With PET-MAD-S 1.6 (machine-learned potential), we obtain for Zn2AsI (space group P3m1) a Hill-averaged shear modulus G_H of 16.93 GPa, a VRH Young's modulus of 42.71 GPa, a stiffness matrix element C11 of 83.98 GPa, a stiffness matrix element C12 of 30.55 GPa, a stiffness matrix element C13 of 6.85 GPa and a stiffness matrix element C33 of 39.80 GPa.
With PBE+D3(BJ), we obtain for NbMoSe4 (space group P-6m2) a cell parameter a of 3.349 angstrom and a c-axis lattice parameter of 12.59 angstrom.
With r²SCAN, we obtain for the B2 ruthenium aluminide(110) surface (space group Pm-3m) (film 10.5 angstroms in thickness) a N(E) within ~0.2 eV of E_F of 0.903 states/eV per atom.
With GGA-PBE, we obtain for the scrutinyite-type stannic oxide(100) surface (film 7.2 angstroms in thickness) an IP of 7.93 eV. As measured, SnO2 (P42/mnm) has an ionisation energy of 8.6 eV.
Calculations on TaSi2 (tantalum disilicide) (space group P3112) with PW91 yield a N(E) within ~0.4 eV of E_F of 0.305 states/eV per atom.
Calculations on Mg2SnGeO6 (space group Cm) with SevenNet-l3i5 (machine-learned potential) yield a V/N of 12.2 A^3/atom.
With GGA-PBE, we obtain for AgBiO2 (space group Pmc21) (remark: without LO-TO splitting) an ω_max(Γ) of 456 cm⁻¹.
With GGA-PBEsol, we obtain for the (110) surface of MnCoAl2 (space group P4/mmm) (7.9 Å film) a net magnetic moment μ of 0.69 Bohr magnetons per atom.
With PBEsol+U, we obtain for the (100) surface of HfTiO4 (hafnium titanate) (space group I-4m2) (film 3.9 angstroms in thickness) an electron affinity of 3.40 eV.
With PET-OMAD-S (machine-learned potential), we obtain for Ta6S6AsSe5 (space group Cm) (dopants close together) (remark: doubtful: it includes the strain energy of another functional's geometry) an E(pair) − E(isolated defects) of -0.252 eV.
With GGA-PBEsol, we obtain for the (311) surface of ThB6 (thorium hexaboride) (space group Pm-3m) (film 6.2 angstroms in thickness) a work function of 4.37 eV. Measurements on ThB6 (Pm-3m) find a work function of 2.92 eV (thermionic emission).
With HSE06@PBE, we obtain for a free-standing 2D crystal of SnGeS2 (space group Pmc21) (number of layers: 1) a computed lowest direct band-gap energy E_dir of 2.307 eV.
Calculations on Cr3Fe4 (space group C2/m) with MEAM (force field) yield a bulk modulus B_0 of 183 GPa.
With r²SCAN, we obtain for a Zn substitutional on Au (Zn_Au) (13-fold site) in Au5Cd8 (space group I-43m) (1 in every 10 substituted) (remark: doubtful) a N(E) within ~0.4 eV of E_F of 0.154 states/eV per atom.
Calculations on the Ga2Ge2O7(001) surface (space group C2/c) (film 9.3 angstroms in thickness) with GGA-PBE yield a computed lowest direct band-gap energy E_dir of 2.786 eV.
Calculations on neutral C at an interstitial site (C_i) in HfTiGe2Si2 (space group F222) (simulation box of 36 atoms) with r²SCAN yield a largest displacement of a host atom of 0.305 angstrom.